Calculated properties

Formula & Space group & System & Method & RPBE E$_{ads}$(CO$_{2}$, molecular) [eV] \\
\hline
KNiO & Fmmm & (010) surface & RPBE & -0.80 \\
Ca$_{2}$Pd$_{3}$Ag$_{14}$(10$\bar{1}$1) surface & R$\bar{3}$m & - & RPBE & -0.46 \\
Chevrel-phase lanthanum molybdenum sulfide(11$\bar{2}$0) surface & - & - & RPBE & -0.09 \\
YAu$_{2}$(110) surface & I4/mmm & - & RPBE & -0.48 \\
NaNi$_{30}$Zn$_{20}$InGe$_{4}$(001) surface & C2/m & - & RPBE & -0.11 \\
NaNi$_{34}$Zn$_{23}$GaGe$_{5}$(001) surface & Cmmm & - & RPBE & -0.83 \\
EuNi$_{2}$As$_{2}$(100) surface & P4/nmm & - & RPBE & -0.64 \\
ErPt3 & Pm-3m & (111) surface & RPBE & -0.51 \\